With r2SCAN+U fit to orders, mean field, we obtain for RbMnF4 (P4/mbm) (transition: Curie) a mean-field Curie temperature from energy mapping of 231 K. With r2SCAN, we obtain for AsSU (No. 129) a calculated density of 8.90 g/cm^3 and a DOS at E$_{F}$ of 0.54 per eV per atom. Experimentally, it has a density of 9.326 g/cm³ (PbFCl type, X-ray diffraction). Calculations on Ge$_{2}$Li$_{5}$Mg (No. 59) with PBE yield a net spin moment of 0.0 μB per atom. With r2SCAN, we obtain for ordered Hf$_{0.375}$Zr$_{0.625}$SiO$_{4}$ (No. 3) a net spin moment of 0.0 μB per atom. With DD-r2SCANH with spin-orbit coupling, we obtain for PtSSi (No. 29) a computed E$_{gap}$ of 1.8 eV. With r2SCAN, we obtain for Mo$_{2}$O$_{9}$Tl$_{6}$ (No. 225) (non-spin-polarized) a computed E$_{gap}$ of 1.8 eV. With r2SCAN, we obtain for CoS$_{6}$Ti$_{3}$ (No. 148) (remark: the magnetic order is undecided) a net spin moment of 0.0 μB per atom. Experimentally, CoS6Ti3 (phase not stated) has a saturation moment per atom of 0.05 μB (saturation moment, per intercalated metal atom). With r2SCAN, we obtain for BaSrTi2O6 (Fm-3m) a ΔH$_{f}$ of -3.4 eV per atom. With r2SCAN+U, we obtain for O$_{6}$TiY$_{2}$Zn (No. 59) a calculated density of 5.02 g/cm^3. Calculations on CsF$_{4}$Sc (No. 123) with HSE06 yield a computed E$_{gap}$ of 8.4 eV. With r2SCAN+U, we obtain for CrF$_{6}$PdRb (No. 216) an average volume per atom of 15 A^3/atom. Calculations on Lu$_{2}$PbSe$_{4}$ (No. 10) with PBEsol, quasi-harmonic to first order yield a mean linear thermal expansivity at 300 K calculated with the PBEsol functional of 13.4 10⁻⁶/K, an average α$_{L}$ (PBEsol, 300–1000 K) of 13.7 10⁻⁶/K, a GGA-PBEsol mean Grüneisen coefficient at 300 K of 1.30 and a PBEsol temperature derivative of pressure at constant volume at 300 K of 1.88 MPa/K.